Calculated properties

CCHCHCHO adsorbed on W(110)
functional: rev-vdW-DF2
shortest interfacial C–W bond, adsorbate C to surface W: 2.04 Å
shortest interfacial O–W bond, adsorbate O to surface W: 2.11 Å
longest C-C bond length in the adsorbate: 1.45 Å
longest C–H bond in the adsorbed species: 1.10 Å
d(C–O) in the adsorbate: 1.43 Å